amorphous In-Ga-Zn oxide (In:Ga:Zn = 2:1:1), 18 Ga atoms, defect-free, quenched sample 5 by r²SCAN with semicore states (remark: such values missed their lab check; a learned potential made the glass) -> mean absolute ⁷¹Ga quadrupolar coupling constant C_Q over all sites 17.4 MHz, mean abs(C_Q) of ⁷¹Ga (17 sites, Ga–O CN = 4) 17.7 MHz
Pt_2/GaN(10-10) (clean surface), putative global minimum, unreacted with the surface by rev-vdW-DF2 (remark: the same calculation in r2SCAN+rVV10 missed its lab check) -> binding energy per atom relative to isolated adatoms (positive = bound) 0.22 eV, E_(N−1) + E1 − EN (adsorbed clusters and isolated adatom) 0.44 eV, energy per atom relative to the bulk metal 1.65 eV
gas-phase reaction CF4 → CF3 + F by PBE0-D3(BJ) -> reaction enthalpy at 298 K 525.4 kJ mol⁻¹, ΔS at 298 K and 1 bar 162 J/(mol K)
transition state of the gas-phase reaction Ru(C2H5)Cp(CO)2 + SiH(NH2)3 → RuH(C2H5)(CO)2 + Si(NH2)3(cyclo[CHCHCHCHCH]), singlet path; second reactant: a molecular model of a hydride on nitride; surface modeled: silicon nitride by ωB97X-D3(BJ) (remark: another of the model's groups binds in the highest saddle, which may lie too low) -> Ru···C separation in the bond undergoing cleavage 2.35 angstrom, Mayer bond order of the scissile ruthenium–carbon bond 0.27, Si···H separation in the bond undergoing cleavage 1.71 angstrom, Mayer bond order of the scissile silicon–hydrogen bond 0.48, forming Ru–H bond length 1.74 angstrom, Mayer bond index for the forming Ru-H bond 0.43
AlCpI adsorbed on Al-terminated θ-CuAl2(001) by RPBE//rev-vdW-DF2 (remark: the same calculation in rev-vdW-DF2 missed its lab check) -> E_f (vs. Al(s), CH4(g), HI(g), H2(g)) 5.01 eV
gas-phase dissociative electron attachment e⁻ + AlH2(NMe2) → AlH(NMe2) + H⁻ by B2GP-PLYP-D3(BJ)//ωB97X-D3(BJ) (remark: not checked against measurements) -> thermodynamic threshold (T = 0 K) 3.06 eV
AlN(10-10), starting from the clean surface, with 2.2 N per nm² each exchanged for 3 Br, reaction N(surface) + 3 HBr(g) → 3 Br(surface) + NH3(g), simulation cell with a 0.93 nm² cross-section parallel to the surface by RPBE//r²SCAN+rVV10 (remark: not checked against measurements) -> cumulative average reaction energy up to this coverage, starting from zero -3.57 eV, ΔEr averaged over the coverage interval starting at 1.1 nm⁻² and ending at this coverage -3.22 eV
bare TiN(100), reaction [C2H5S]* + Ru(tmm)(CO)3 → [C2H5S]Ru(tmm)(CO)2* + CO (Ru(tmm)(CO)3 = tricarbonyl(trimethylenemethane)ruthenium) at a full inhibitor layer of ethanethiol (bound by EtSH → C2H5S* + ½ H2; 5.0 per nm²), less one molecule per cell,, 1.78 nm² cell, gas at 10 Pa by transition-state theory on r²SCAN+rVV10 (remark: not checked against measurements; an unconfirmed saddle; with estimated vibrations) -> kB T² d ln k/dT for the reaction from the adsorbed state at 250 °C 1.81 eV, log10 of the attempt frequency for reaction from the adsorbed state in s⁻¹ at 250 °C 13.1, log10 of the first-order rate constant for reaction of the adsorbed species, in s⁻¹, at 250 °C -4.4, common logarithm of the rate coefficient for the reverse process (per second) at 250 °C 10.7, log10 of the reactive sticking coefficient at 250 °C -13.4
aurostibite (AuSb2), at the r2SCAN equilibrium geometry by HSE06 + Boltzmann transport with a constant mean free path (remark: not checked against measurements) -> transverse orbital magnetoresistance Δρ/ρ at Bλ = 100 T nm (averaged over three axes) 1.8 %, transverse orbital magnetoresistance Δρ/ρ at Bλ = 1000 T nm (averaged over three axes) 41 %, longitudinal orbital magnetoresistance Δρ/ρ at Bℓ = 100 T nm, averaged over three axes 1.0 %, longitudinal orbital magnetoresistance Δρ/ρ at Bℓ = 1000 T nm, averaged over three axes 24 %
bare α-Al2O3 (0001) substrate, surface Al atom (bonded to 3 O, and to N of the adsorbate; 0.3 Å above the adsorbate-free surface's top heavy atom; one of 2 alike) beside reacted ZrCp(NMe2)3 (split into C6H18N3Zr (on Al and O) and C5H5 (on Al)), at a coverage of 0.73/nm² by HSE06 ΔSCF on r²SCAN+rVV10 geometries (remark: its lab check passed, but had no case like this; other products may be lower) -> ΔEB(Al 2p3/2) relative to the substrate line -0.45 eV
breakdown of CCC already adsorbed on Al-terminated Al3Ta(110) into C2* and adsorbed C by harmonic transition-state theory on RPBE//rev-vdW-DF2 (remark: the surface itself rearranges) -> log10 k_fwd (s⁻¹) at 200 °C -19.0, log10 k_fwd (s⁻¹) at 300 °C -13.3, log10 k_fwd (s⁻¹) at 400 °C -9.4, log10(k_rev/s⁻¹) at 300 °C, per site at unit coverages 4.7
gas-phase dissociative ionization e⁻ + SnH3Et → SnH3 + C2H5⁺ + 2 e⁻ by r²SCAN-D4//ωB97X-D3(BJ) (remark: not checked against measurements) -> thermodynamic threshold (T = 0 K) 10.73 eV
surface reaction SiCl3CH3_ads → SiCl2CH3_ads + Cl_ads on CoSi(100), Co/Si termination by harmonic transition-state theory on r²SCAN+rVV10//rev-vdW-DF2 (remark: the same calculation in rev-vdW-DF2 missed its lab check on barriers; DFT didn't follow the whole path; the slab's lower magnetic state isn't used) -> log10(k_rev/s⁻¹) at 300 °C, per site at unit coverages 1.2, log10 of the reactive sticking coefficient at 300 °C -0.6
gaseous N,N'-dimethyl-2,4-pentanediimine (enamine) (Hnacnac), C atom (bonded to N and 2 C; C-N 1.34 Å, C-C 1.38 to 1.50 Å), single molecule in vacuum by r²SCAN on r²SCAN+rVV10 geometries -> ground-state Bader charge of C 0.41 e, final-state partial charge on C from Bader analysis, including the charge of the core hole -0.72 e
a-In2O3, In atom (bonded to 5 O; 3.25 Å from the defect) at interstitial H (charge +1; as a hydroxyl; nearest metals In at 2.6 Å, In at 2.6 Å, In at 2.7 Å, In at 3.1 Å and In at 3.3 Å) by r2SCAN (remark: such values missed their lab check, which had only other elements; a learned potential made the glass) -> ¹¹⁵In C_Q -115 MHz, asymmetry parameter η of the electric field gradient tensor 0.88
fluorosilicate glass (SiOF) with 7 atomic percent fluorine (model composition Si36F8O68), one N2 molecule, static, min.-energy site, 1 cell, d(center–nearest atom) = 3.06 Å in pristine glass, min. contact d(N···F) = 3.04 Å by r²SCAN+rVV10 (remark: the glass is a bond-switching model) -> largest harmonic wavenumber of the guest species with the host immobilized 2500 cm-1, 2nd highest harmonic frequency from the guest-only partial Hessian 110 cm-1, harmonic wavenumber ν̃ of the 3rd highest guest mode in a rigid glass matrix 90 cm-1, harmonic vibrational frequency of the guest's 4th highest mode with the glass atoms frozen 80 cm-1, harmonic vibrational frequency of the guest's 5th highest mode with the glass atoms frozen 60 cm-1, harmonic vibrational frequency of the guest's 6th highest mode with the glass atoms frozen 40 cm-1
interstitial H in amorphous In-Ga-Zn oxide (In:Ga:Zn = 2:3:1), charge -1, with H bonded to Zn at 1.74 Å, Zn at 1.96 Å, In at 2.44 Å, and 2.65 Å from the nearest O by r2SCAN (remark: a learned potential made the glass; this method's wavenumbers just missed their lab check) -> maximum harmonic vibrational wavenumber of H 1202 cm-1, Bader charge on H -0.50 e
gas-phase ion-pair process e⁻ + P(OH)2 → P(OH)⁺ + OH⁻ + e⁻ by ωB97M-V//ωB97X-D3(BJ) (remark: not checked against measurements) -> thermodynamic threshold (T = 0 K) 10.71 eV
Mg/Hf co-substituted wurtzite AlN with cation-site fractions of 16.7% Mg and 16.7% Hf, (0001) film, biaxial strain ε = +2%, one quasi-random cation arrangement in an Al32Mg8Hf8N48 cell by PBEsol (remark: not checked against measurements) -> static dielectric tensor component ε11 = ε22 at constant strain (3 ∥ c) 9.76, ε∥(0) for E ∥ c at fixed strain 14.61
ZrO2(-111) (monoclinic, hydroxylated, bridging OH at 4.5 nm⁻²), surface Zr atom (bonded to 6 O, and to O of the adsorbate; 1.6 Å below the adsorbate-free surface's top heavy atom) beside intact adsorbed Mo(CO)6, at a coverage of 0.75/nm² by PBEsol ΔSCF on r²SCAN+rVV10 geometries (remark: its lab check passed, but had no case like this; less sure for a transition metal in a compound) -> ΔEB(Zr 3d5/2) relative to the substrate line -0.18 eV
O interstitial in an amorphous In-Ga mixed oxide (In:Ga = 3:1 by moles of metal), site whose q = 0 relaxed structure is a peroxide, cation distances 1.90 Å (Ga), 2.24 Å (In) and 2.45 Å (In) for one O, 2.18 and 2.28 Å (both In) for the other, n-type limit with EF at the CBM, ½O2 reservoir by r2SCAN (remark: a learned potential made the glass; not checked against measurements, and a related check on crystals missed; one site in one model) -> E_f (q = 0) 0.79 eV, E_f (q = -2) -0.17 eV
m-HfO2, (Nb(Hf)–V(O)) defect complex, oxygen site having 3 hafnium neighbours, mean distance 2.08 Å, excess of spin-up over spin-down worth 0 μB at charge +3 and 1 μB at charge +2 by HISS (remark: the pair isn't bound at some charges; such values missed their lab check) -> emission bandwidth at 0 K for electron capture by a center of charge +3 0.57 eV
non-crystalline In-Zn oxide of metal composition In:Zn = 1:1, O atom (neighbours Zn at 1.99 Å (which has 4 O), Zn at 2.07 Å (4 O), In at 2.18 Å (6 O), In at 2.26 Å (4 O); 2.71 Å from the defect) at an O vacancy (charge +1; the missing O was bonded to 2 In and 1 Zn; nearest metals In at 2.0 Å, Zn at 2.1 Å, In at 2.2 Å, In at 3.1 Å and In at 3.3 Å) by HSE06 on r²SCAN geometries (remark: a learned potential made the glass; it may ionize in a larger cell; this form is never the stable one in HSE06) -> s-orbital spin population in the atom's PAW sphere 0.006 electrons, p spin population ρp inside the atom's PAW sphere 0.057 electrons
the gas-phase dissociation TeS2⁻ → TeS⁻ + S by ωB97M-V//ωB97X-D3(BJ) (remark: not checked against measurements) -> dissociation energy D_0 3.15 eV